Calculated properties

VNbTa2O10 [#6] by GLLB-SC → calculated band-gap energy 2.88 eV